r2SCAN predicts that the (1 0 0) facet of SrPd2GaSn (P4/nmm, no. 129) (4.6 Å film) has an average nearest-neighbour interatomic distance of 2.651 angstrom, a film thickness t from the outermost nuclear positions of 2.881 angstrom and a shortest interatomic distance of 2.483 angstrom. vdW-DF-cx gives Pt2Sn3 (P63/mmc, no. 194) an electronic density of states near the Fermi level (within about 0.4 eV) of 0.347 states/eV per atom. As measured, YPd2Sn (D0_3 (BiF3 type), Fm-3m) has a band gap of 0 eV (a metal, no gap). HISS predicts that YPd2Sn (P63/mmc, no. 194) has a computed energy band gap of 0.00 eV. HISS gives the (010) surface of AgSn2As3 (Cc) (6.4 Å film) an electron affinity χ of 4.96 eV. HSE06 gives the (1 0 0) facet of Hf2NiSi2 (P4/mbm, no. 127) (9.2 Å film) an electronic density of states near the Fermi level (within about 0.2 eV) of 0.350 states/eV per atom. HSE06 gives La8AsP3Se4 (C2) (remark: doubtful: it includes the strain energy of another functional's geometry) a formation energy referenced to the C2/c phases of La2AsSe and La2PSe of 0.739 meV/atom. PBEsol gives MnRhCoZn (F-43m) an electronic density of states near the Fermi level (within about 0.2 eV) of 0.984 states/eV per atom, a mean carrier speed at the Fermi energy of 1.719 10⁵ m/s, a DOS spin polarization near EF of 72.43 %, a modulus of rigidity (Hill average) of 64.92 GPa, an E_Hill of 176.6 GPa and a single-crystal elastic constant C11 of 235.2 GPa. r2SCAN predicts that the (1 1 0) facet of Sc3Ru2Au (P4/mmm, no. 123) (9.2 Å film) has an E_surf of 1.85 J m⁻². r2SCAN+D3(BJ) predicts that the neutral point defect Vac_O (site 8 of 10) in ordered Ta0.5Nb0.5VO5 (P1, no. 1) (28-atom cell, from the pure elements) (remark: doubtful: it includes the strain energy of another functional's geometry) has a formation energy E_f of 1.90 eV. r2SCAN gives the (1 1 0) facet of Sc3PtNi2 (P4/mmm, no. 123) (9.0 Å film) a WF of 3.57 eV. r2SCAN+SOC predicts that Ge substituting for Sn in PtAu2Sn3 (R-3c) (1 in 12) (remark: doubtful: it includes the strain energy of another functional's geometry) has an energy of substitution of 0.55 eV. HSE06 gives the (10-10) surface of ZrAuIn (P-62m) (12.4 Å film) (remark: doubtful: it includes the strain energy of another functional's geometry) an E_surf of 1.65 J m⁻². MN12-SX predicts that CsKS (Pnma, no. 62) has an onset energy of strong light absorption (abs. coeff. 10/μm) of 3.741 eV, a R(589 nm) of 11.98 %, a RI at 589 nm of 2.059, an absorption index k at 589 nm of 0.000, a RI at 193 nm of 1.447 and an absorption index k at 193 nm of 1.062. optB86b-vdW gives the (1 1 0) facet of HfIr2Zn (Fm-3m, no. 225) (4.4 Å film) (remark: doubtful) an electronic density of states near the Fermi level (within about 0.2 eV) of 0.549 states/eV per atom. r2SCAN predicts that the neutral point defect V_In in Sc2InN3 (Pmmm, no. 47) (24-atom cell) (remark: doubtful: the moment doesn't fit the electron count, so bands are partly filled on this k-mesh) has a total magnetic moment per cell of 2.824 μB and a highest spin moment of any atom of 0.526 μB. HSE06 gives the (1 1 0) facet of ordered Hf0.25Zr0.25Ti0.5N (P4mm, no. 99) (4.4 Å film) (remark: doubtful: it includes the strain energy of another functional's geometry) an E_surf of 1.47 J m⁻². r2SCAN+rVV10 predicts that the (10-10) surface of delafossite AgAlO2 (R-3m) (5.0 Å film) (remark: doubtful: it includes the strain energy of another functional's geometry) has an E_surf of 1.95 J m⁻². PBEsol gives the point defect Ti_V (14-fold site) in V2Ru3Fe3 (R3m, no. 160) (1 in 8) an energy of substitution of -0.60 eV. PBEsol predicts that the neutral point defect V_Fe (site 1 of 3) in Fe7Ir (I4/mmm, no. 139) (32-atom cell) has an electronic density of states near the Fermi level (within about 0.4 eV) of 0.972 states/eV per atom, a DOS spin polarization near EF of 13.12 %, a total magnetic moment per cell of 66.55 μB and a highest spin moment of any atom of 2.499 μB. HSE06+D3 predicts that Hf4ZrS5Se5 (Cm) has an average interlayer spacing of 6.189 angstrom. r2SCAN predicts that the (1 0 0) facet of Ag2InBS4 (I-4, no. 82) (8.3 Å film) has an E_vac − E_VBM of 5.80 eV. r2SCAN predicts that the (1 0 0) facet of Ru2Co2NiSi10 (C2/m, no. 12) (9.1 Å film) has an electronic density of states near the Fermi level (within about 0.2 eV) of 0.385 states/eV per atom. PBEsol predicts that the point defect Se_P (site 2 of 2) in Ga4NP3 (Pmm2, no. 25) (1 in 12) has an electronic density of states near the Fermi level (within about 0.4 eV) of 0.100 states/eV per atom. HSE06 gives the (0 1 0) facet of ordered Sc0.25In0.25Al0.5N (C2/m, no. 12) (7.6 Å film) an electron affinity χ of 3.82 eV. r2SCAN gives a (001) film of LaRuIn4 (about 15 Å thick (on the ordered crystal's own axes), with Sn for the outermost In) a WF of 3.30 eV. Measurements on La2Si2O7 (phase not stated) find a refractive index of 1.762 (at 589 nm, greatest principal value). r2SCAN+D3(BJ)-ATM predicts that La2Si2O7 (P43212, no. 96) has a relative permittivity εr (electronic contribution, averaged over directions) of 3.347, a direction-averaged n(0) of 1.829 and a double refraction (ne − no) of -0.041. mBEEF gives the point defect Au_Pt in CrPtPd6 (P4/mmm, no. 123) (1 in 4) (remark: doubtful: it includes the strain energy of another functional's geometry) an energy of substitution of -0.17 eV. r2SCAN gives the neutral point defect V_Sn (site 1 of 3) in AuCu4Sn3 (Pmm2, no. 25) (32-atom cell) an electronic density of states near the Fermi level (within about 0.4 eV) of 0.408 states/eV per atom. PBEsol predicts that CaMnF6 (P312, no. 149) has a highest spin moment of any atom of 2.481 μB. r2SCAN predicts that the neutral point defect Al_W (site 3 of 4) in NbW4AlN6 (P3m1, no. 156) (48-atom cell, from the pure elements) has a formation energy E_f of -0.98 eV. HSE06 predicts that the point defect Sn_Mg in Mg3La4 (Cmmm, no. 65) (1 in 12) has an energy of substitution of -1.76 eV. HSE06 gives the (0 1 0) facet of La3Co2Ge4 (C2/m, no. 12) (6.2 Å film) a WF of 3.31 eV.